Computed values

With r2SCAN molecular dynamics, we obtain for one impact of a neutral 25 eV Ar atom on α-quartz SiO2(0001) with 9.7 geminal silanols per nm², after adding 2.8 HCl per nm² (0° incidence, aim 0.1 Å from the highest Si atom, line of flight 1.83 Å from H at +1.2 Å and 1.46 Å from H at +0.7 Å relative to the top, T_slab = 0 K, at the peak of the force on the projectile) (remark: one trajectory, not a mean) a force felt by the impacting particle of 20.0 eV/Å, a distance between the projectile and the nearest Si atom of 1.71 Å and a projectile position along the inward surface normal, with the highest host atom as zero of -0.40 Å.
Calculations on one impact of a neutral 25 eV Ar atom on initially bare W(110) after adding 7.1 Cl per nm² (incident along the normal, aimed at a point 0.1 Å from the highest atom, which is Cl, on a line that passes 0.08 Å from Cl 1.9 Å above the top and 1.30 Å from W 0.1 Å below the top, slab at 0 K, at the moment of the greatest force on the projectile) with r2SCAN molecular dynamics (remark: one trajectory, not a mean) yield a force felt by the impacting particle of 31.3 eV/Å, a distance between the projectile and the nearest Cl atom of 1.61 Å, a projectile position along the inward surface normal, with the highest host atom as zero of -3.31 Å and an E_kin of the projectile of 7.39 eV.